Compound	Case	Theory	Remark	Result
clean (110) surface of tungsten	reaction Hf(NMe2)4 → Hf(NMe2)3* + NMe2* (Hf(NMe2)4 = tetrakis(dimethylamido)hafnium), 1.13 nm² of surface per supercell	r2SCAN+rVV10	-	Bader charge of the reacting W atom at the transition state 0.35 e; Bader charge of the reacting Hf atom at the transition state 2.04 e; Bader charge of the reacting N atom at the transition state -1.20 e
amorphous WO3 with an OH density of 4.1 nm⁻², as a model of native W oxide	reaction [C2H3O2]* + MoO2Cl2 → Cl* + [C2H3O2]MoO2Cl at a full inhibitor layer of acetic acid (bound by AcOH + OH* → C2H3O2* + H2O; 3.4 per nm²), 1.46 nm² of surface per supercell	r2SCAN+rVV10	one patch of a glass that a learned potential made	Bader charge of the reacting W atom at the transition state 3.03 e; Bader charge of the reacting O atom at the transition state -1.25 e; Bader charge of the reacting Mo atom at the transition state 2.53 e; Bader charge of the reacting Cl atom at the transition state -0.56 e